Calculated properties

Task: estimate the DFT-HSE06 result for Pb_Sn defect in a free-standing 1T-SnS₂ monolayer (remark: one charge is never the lowest in HSE06 (negative U); a charge is only barely stable; such values missed their lab check).
Answer: ε(+2/+1) − Ev 0.40 eV, Ec − ε(+2/+1) 2.13 eV and (+2/+1) charge transition level relative to the vacuum level -7.05 eV

Task: estimate the scalar-relativistic MP2 result for an isolated Fe⁰–Xe⁰ atom pair (lowest electronic state found, head-on collision, by centre-of-mass energy) (remark: not checked against measurements; less sure, as one determinant describes the pair poorly).
Answer: distance of closest approach r0 at E = 1 eV 2.486 angstrom and distance of closest approach r0 at E = 100 eV 1.113 angstrom

Q: What does ωB97M-V//ωB97X-D3(BJ) give for the gas-phase dissociation GeF2(NH2)⁻ → GeF2 + NH2⁻ (remark: not checked against measurements)?
A: The 0 K dissociation energy is 3.46 eV.

Task: estimate the HSE06 on r2SCAN+rVV10 geometries result for polar orthorhombic (Pca21) ZrO2 with Lu on 6.25% of the cation sites and compensating vacancies on 1.56% of the O sites (stress-free, one quasi-random Zr30Lu2O63 cell, uniform polarization reversal with oxygen crossing the cation planes, through Pbcm).
Answer: calculated band gap (at the transition state) 4.56 eV

Q: What does DFT-PBEsol give for anatase TiO2 with 1 Al for Ti and 1 V for Ti in 16 formula units (lowest arrangement found, stress-free, space group P1, the ideal anatase cell's axes a ≤ b) (remark: the same calculation in r2SCAN+rVV10 missed its lab check; the cell is polar, so this may be a frozen ferroelectric's response)?
A: The frequency of the a-polarised soft phonon is 200 1/cm, the soft-mode frequency along the b axis is 253 1/cm, the soft TO mode frequency for E ∥ c is 326 1/cm, the ratio of the soft-mode dielectric strength to the ionic permittivity along a is 0.13, the soft-mode fraction of the ionic dielectric tensor component ε_ion,bb is 0.36 and the soft-mode dielectric strength normalised to the sum over all polar phonons (E ∥ c) is 0.14.

Q: What does rev-vdW-DF2 give for the reaction Me-amd* + N2H4* → HMe-amd* + NH2NH* on Ru(10-11) (HMe-amd: N,N'-dimethylacetamidine, Me-amd: N,N'-dimethylacetamidinate)?
A: The transition-state N–H bond length for the bond being broken is 1.31 angstrom, the N-H separation at the saddle point for the nascent bond is 1.30 angstrom, the magnitude of the TS imaginary frequency with the slab atoms held fixed is 1170 1/cm, the q_Bader(ads) at the TS is -0.60 e and the ZPVE correction to the forward barrier height is -0.14 eV.

Task: estimate the scalar-relativistic LDA result for an isolated B⁰–Al⁰ atom pair (lowest electronic state found, head-on collision, by centre-of-mass energy) (remark: not checked against measurements).
Answer: distance of closest approach r0 at E = 1 eV 1.477 angstrom, distance of closest approach r0 at E = 3 eV 1.393 angstrom, distance of closest approach r0 at E = 10 eV 1.205 angstrom, distance of closest approach r0 at E = 30 eV 0.924 angstrom, distance of closest approach r0 at E = 100 eV 0.636 angstrom and distance of closest approach r0 at E = 300 eV 0.4382 angstrom

Task: estimate the LC-ωPBE-D3(BJ)/SMD//B3LYP-D4 result for the aqueous cleavage of the Si-O bond of Si(CH3)2F-OSiH3 (a cluster model of a low-k organosilicate) by acid hydrolysis with H3O⁺ (3 further explicit waters, etchant at 1 mol/L, associative path) (remark: this method missed its lab check; a structure keeps a stray imaginary mode; probably too high, as the hydronium must stay beside the bond).
Answer: ΔG of the adduct intermediate with respect to the separate reactants at 25 °C 82.8 kJ/mol and G_rel(TS2) at 25 °C (Si–O bond rupture, isolated reactants = 0) 84.1 kJ/mol